AlMnO4 (I4_1md); r2SCAN+U; occupation n_3d per Mn atom 4.7; normalized first moment of the occupied Mn 3d projected density of states about EF -4.30 eV; occupation n_3p per Al atom 0.6; normalized first moment of the occupied Al 3p projected density of states about EF -4.36 eV; occupation n_2p per O atom 4.9; normalized first moment of the occupied O 2p projected density of states about EF -3.10 eV
Ga2Zr2Mg (P4/mbm); r²SCAN; occupation n_4d per Zr atom 3.2; normalized first moment of the occupied Zr 4d projected density of states about EF -1.78 eV; occupation n_4s per Ga atom 1.1; normalized first moment of the occupied Ga 4s projected density of states about EF -6.84 eV; occupation n_4p per Ga atom 2.6; normalized first moment of the occupied Ga 4p projected density of states about EF -2.51 eV
Ir4La2GeAs3 (P-4m2); r²SCAN; occupation n_5d per La atom 2.3; normalized first moment of the occupied La 5d projected density of states about EF -2.96 eV; occupation n_4f per La atom 0.2; normalized first moment of the occupied La 4f projected density of states about EF -2.04 eV; occupation n_5d per Ir atom 7.9; normalized first moment of the occupied Ir 5d projected density of states about EF -3.22 eV
GaLiFr2F6 (P-3m1); r²SCAN; occupation n_4s per Ga atom 0.4; barycentre of the filled part of the Ga 4s band referenced to the valence band edge Ev -4.39 eV; occupation n_4p per Ga atom 0.6; barycentre of the filled part of the Ga 4p band referenced to the valence band edge Ev -2.57 eV; occupation n_2p per F atom 5.7; barycentre of the filled part of the F 2p band referenced to the valence band edge Ev -0.98 eV
CoHfLa (P4/nmm); r²SCAN; occupation n_5d per La atom 2.6; normalized first moment of the occupied La 5d projected density of states about EF -1.68 eV; occupation n_4f per La atom 0.2; normalized first moment of the occupied La 4f projected density of states about EF -1.45 eV; occupation n_5d per Hf atom 3.0; normalized first moment of the occupied Hf 5d projected density of states about EF -1.90 eV
Zr5SnSb3 (P63/mcm); r²SCAN; occupation n_4d per Zr atom 3.3; normalized first moment of the occupied Zr 4d projected density of states about EF -2.33 eV; occupation n_5s per Sn atom 1.3; normalized first moment of the occupied Sn 5s projected density of states about EF -8.36 eV; occupation n_5p per Sn atom 2.8; normalized first moment of the occupied Sn 5p projected density of states about EF -3.41 eV
C6H6AgNO3S (P2_1/c); r2SCAN+rVV10; occupation n_4d per Ag atom 9.9; barycentre of the filled part of the Ag 4d band referenced to the valence band edge Ev -1.58 eV; occupation n_2p per C atom 2.9; barycentre of the filled part of the C 2p band referenced to the valence band edge Ev -5.11 eV; occupation n_2p per O atom 4.9; barycentre of the filled part of the O 2p band referenced to the valence band edge Ev -4.06 eV
Ga4Ni2Zr (Pnma); r²SCAN; occupation n_4p per Ga atom 2.2; normalized first moment of the occupied Ga 4p projected density of states about EF -3.84 eV
NaTl3Nb4O9(PO4)2 (Ama2); r²SCAN; occupation n_6s per Tl atom 1.9; barycentre of the filled part of the Tl 6s band referenced to the valence band edge Ev -2.20 eV; occupation n_6p per Tl atom 0.5; barycentre of the filled part of the Tl 6p band referenced to the valence band edge Ev -2.70 eV; occupation n_4d per Nb atom 2.5; barycentre of the filled part of the Nb 4d band referenced to the valence band edge Ev -3.71 eV
Ba7GaB6O18 (R-3); r²SCAN; occupation n_2p per B atom 1.1; normalized first moment of the occupied B 2p projected density of states about EF -3.86 eV; occupation n_2p per O atom 5.1; normalized first moment of the occupied O 2p projected density of states about EF -2.33 eV
Am3O3S (R-3); r²SCAN; occupation n_3p per S atom 4.5; normalized first moment of the occupied S 3p projected density of states about EF -3.25 eV
Na2H2Se (C2/c); r²SCAN; occupation n_1s per H atom 1.0; barycentre of the filled part of the H 1s band referenced to the valence band edge Ev -6.53 eV; occupation n_4p per Se atom 5.4; barycentre of the filled part of the Se 4p band referenced to the valence band edge Ev -0.53 eV